Simulation summary

Crystal	System	Theory	Remark	Result
amorphous HfO2 with 6.7 OH per nm²	O atom (in C5H9O2; bonded to C, and to Hf of the surface; one of 2 alike) of reacted tBuCOOH (split into C5H9O2 (on Hf) and H (on O)), coverage 0.84 per nm²	HSE06 ΔSCF on r2SCAN+rVV10 geometries	not checked against measurements; one small patch, and a learned potential made the glass; other products may be lower	core-level O 1s binding-energy shift (relative to O bonded to C in gaseous tBuCOOH) -1.63 eV
coherently strained W on Pt(100)	-	rev-vdW-DF2	the same calculation in r2SCAN+rVV10 missed its lab check on wetting	formation energy per atom of monolayer 1 relative to the unstrained bulk metal (negative = wetting) 0.66 eV; differential formation energy per atom of monolayer 2 (reference: unstrained bulk metal) -0.01 eV; differential formation energy per atom of monolayer 3 (reference: unstrained bulk metal) 0.52 eV; difference in surface energy between the 1 ML-covered and clean substrate, film atoms referenced to the bulk metal 1.35 J/m^2; binding energy per atom of the first monolayer relative to free atoms (positive = bound) 8.07 eV; energy change per atom on swapping the first monolayer with the substrate's outermost layer -1.77 eV
Al(N(CH3)2)2Cp adsorbed on Al/Ni-terminated NiAl(110)	-	rev-vdW-DF2	-	ΔZPVE on adsorption 0.08 eV; sum of net atomic Bader charges over the adsorbate -0.31 e; adsorption-induced work function shift Δφ for a surface area of 1.64 nm² per adsorbate -0.78 eV; largest harmonic frequency of the adsorbed species 3160 cm^-1
the gas-phase ion-pair formation e⁻ + GeH3(vinyl) → GeH2(vinyl)⁺ + H⁻ + e⁻	-	PBE0-D3(BJ)//ωB97X-D3(BJ)	not checked against measurements	minimum energy thermochemically required for the reaction at 0 K 9.94 eV
the aqueous equilibrium [Cr(H2O)6]³⁺ + C3H2O4²⁻ ⇌ [Cr(C3H2O4)(H2O)4]⁺ + 2 H2O	ligand, in any protonation state: malonate	PBE0-D3(BJ)/SMD//B3LYP-D4 with no outer waters	the same calculation in ωB97M-V/SMD missed its lab check; the method's mean absolute error on like measurements is 8.8 log units	log10 of the complex formation constant at 25 °C 28.3
dipolar dissociation (DD) channel e⁻ + TaCl(NH2) → Cl⁻ + [Ta(NH2)]⁺ + e⁻ (gas phase)	-	r2SCAN-D4//ωB97X-D3(BJ)	not checked against measurements; a ground state's spin is unsure	minimum energy thermochemically required for the reaction at 0 K 8.32 eV
reaction MoBr(CO)2(g) + e⁻ → MoBr(CO)⁻(g) + CO(g)	-	B2GP-PLYP-D3(BJ)//ωB97X-D3(BJ)	not checked against measurements; a ground state's spin is unsure	minimum energy thermochemically required for the reaction at 0 K 0.06 eV
the aqueous equilibrium [Ge(OH)4] + H2O ⇌ [Ge(OH)5]⁻ + H⁺	-	PBE0-D3(BJ)/SMD//B3LYP-D4 with 12 explicit outer waters	the same calculation in ωB97M-V/SMD missed its lab check; the method's mean absolute error on like measurements is 2.2 log units	pK_a at 25 °C 9.5